* Hg1 S2 Sn1 in #156: r2SCAN (remark: without LO-TO splitting) top zone-centre optical mode 350 cm^-1
* BiGa3Te6 in R3m, on the lattice of BiSb3Te6: rVV10 (remark: without LO-TO splitting) top zone-centre optical mode 148 cm^-1
* Ag5 Ba2 La1 S1 Se5 in #8: r2SCAN (remark: without LO-TO splitting) top zone-centre optical mode 226 cm^-1
* Cd3 Pb1 Se4 in #160: HSE06 (remark: without LO-TO splitting) top zone-centre optical mode 192 cm^-1
* MoRuIrO6 in P3m1, +1% biaxial strain in the (0001) plane: r2SCAN (remark: without LO-TO splitting) top zone-centre optical mode 618 cm^-1
* antiperovskite Mg3NSb, at a pressure of 10 GPa: PBEsol (remark: without LO-TO splitting) top zone-centre optical mode 551 cm^-1
* ordered ZnSnS1.5Se0.5 in #160: r2SCAN (remark: doubtful: it relaxed to a cell whose proportions differ from the given one's by over 8%; without LO-TO splitting) top zone-centre optical mode 365 cm^-1
* AuBiS2 in R-3m: PET-OMat-S (machine-learned potential) (remark: without LO-TO splitting) top zone-centre optical mode 374 cm^-1
* Sn2HfSiO6 in R3, -3% biaxial strain in the (0001) plane: rVV10 (remark: without LO-TO splitting) top zone-centre optical mode 703 cm^-1
* C2 Si1 Zr1 in #156, at a pressure of 5 GPa: PBEsol (remark: without LO-TO splitting) top zone-centre optical mode 790 cm^-1
* Al5 Co4 Pt1 in #123, [110]–[001] shear strain: +3.38%: PBEsol (remark: without LO-TO splitting) top zone-centre optical mode 414 cm^-1
* Hf1 O5 W1 in #38: MACE-MPA-0 (machine-learned potential) (remark: without LO-TO splitting) top zone-centre optical mode 833 cm^-1